Calculated properties

[DFT (PBEsol)] CuPt-ordered Ga2AsSb (R3m): a = 4.168 Å, c-axis lattice parameter = 20.44 Å
[hybrid DFT (HSE06)] monoclinic ordered Ge1.5Si1.5N4 (Pm): calculated band gap Eg = 4.64 eV
[DFT (r2SCAN)] wurtzite boron nitride: calculated band gap Eg = 5.77 eV [experiment: BN (phase not stated): band gap = 6.4 eV (300 K, indirect)]
[DFT (PBEsol)] tetragonal ordered AlAs0.4Sb0.6(100) (I-4m2), 8.5 Å thick film: conduction band minimum below the vacuum level = 4.27 eV